PdPtTe<sub>2</sub>Se<sub>2</sub> (space group P3m1, #156), S<sub>Se</sub> defect (next to 3 Pt), 12.5% S by GGA-PBEsol => lattice parameter a 3.899 Å, unit-cell parameter c 9.770 Å, average nearest-neighbor distance at the 3-coordinate dopant site 2.475 Å, relative change in volume per atom -0.837 %
Sc<sub>2</sub>AlN<sub>3</sub> (space group P2<sub>1</sub>/m, #11), neutral O<sub>i</sub> defect, 24-atom cell by r2SCAN meta-GGA => maximum host-atom displacement 2.548 Å
Na2LiN3C3O3 (space group Cm) by GGA-PBEsol (remark: doubtful: it includes the strain energy of another functional's geometry) => mixing enthalpy with respect to R3m NaNCO and R3m LiNCO 5.295 meV/atom
ordered Sc<sub>0.75</sub>In<sub>0.25</sub>N (space group I4/mmm, #139), (100) surface, 4.5 Å film by HSE03 => valence band maximum below the vacuum level 4.31 eV
ordered Ge<sub>0.875</sub>Si<sub>0.125</sub> (space group C2/m, #12), (110) surface, 13.0 Å film, hydrogen-capped by GGA-PBEsol => valence band maximum below the vacuum level 4.40 eV
Ag<sub>2</sub>CuSn (space group Pmn2<sub>1</sub>, #31), (100) surface, 9.2 Å film by GGA-PBEsol => WF 4.59 eV
ordered In<sub>0.5</sub>Ga<sub>1.5</sub>O<sub>3</sub> (space group Cm, #8), neutral Vac<sub>Ga</sub> defect (site 1 of 3), 30-atom cell, from the pure elements by PBEsol+D3 (remark: doubtful: it includes the strain energy of another functional's geometry) => energy of formation 9.03 eV
GaAl4P5 (space group I-4m2) by GGA-PBE => lattice parameter a 3.896 Å, unit-cell parameter c 27.49 Å, mass density 2.646 g/cc, mean NN distance 2.383 Å, smallest interatomic separation 2.380 Å
CrMoN<sub>2</sub> (space group Pmm2, #25), neutral Vac<sub>Cr</sub> defect, 32-atom cell by GGA-PBEsol => average nearest-neighbor outward relaxation at the defect site 0.069 Å, maximum host-atom displacement 0.092 Å
InSe (space group R3m, #160), atomically thin sheet, 1 layer by DFT-LDA => cleavage energy E<sub>cl</sub> 0.17 J m⁻²
BiSbTe3 (space group C2/m) by PBE+D3(BJ) => E<sub>form</sub> -0.18 eV per atom
ScSbSTe<sub>2</sub>, Ge<sub>Sb</sub> defect in a sheet, 14.3% Ge by GGA-PBE => vertical distance between the top and bottom atoms 6.846 Å, average nearest-neighbor distance at the 6-coordinate dopant site 2.987 Å, per-atom area change ΔA/A<sub>0</sub> -1.207 %
Pd<sub>2</sub>LiBi (space group P4/mmm, #123) by PET-OMat-S (machine-learned potential) => bulk modulus K 85 GPa
Ta<sub>2</sub>W<sub>2</sub>CN<sub>3</sub> (space group P3m1, #156) by MACE-MPA-0 (machine-learned potential) => cell volume per atom 10.5 Å³ per atom
ordered ZrS<sub>1.5</sub>Te<sub>0.5</sub> (space group P3m1, #156), neutral Vac<sub>Zr</sub> defect (3-fold site), 24-atom cell, from the pure elements by DFT-LDA (remark: doubtful: it includes the strain energy of another functional's geometry) => energy of formation 4.36 eV
Mg3Au (space group P63/mmc), (0001) surface, 4.3 Å film by AM05 => WF 2.90 eV